Computed values

1. tetragonal Mo3Gd2O12, Cl_O (site 3 of 4), 1 out of 24: DFT (PBEsol) net spin moment of the cell 29 μB, largest spin moment on one atom 6.872 μB
2. Al2Ge2O7 in P2_1/m, neutral Va_Ge (site 1 of 2), periodic cell with 44 atoms: DFT (PBEsol) net spin moment of the cell 0.000 μB, largest spin moment on one atom 0.658 μB
3. AuSr4N2I in R-3m, Te_I, 1 out of 4: r2SCAN+D4 (remark: doubtful) net spin moment of the cell 0.987 μB, largest spin moment on one atom 0.295 μB
4. B20 CoSi, Au_Si, 1 out of 16: vdW-DF-cx (remark: doubtful) net spin moment of the cell 0.933 μB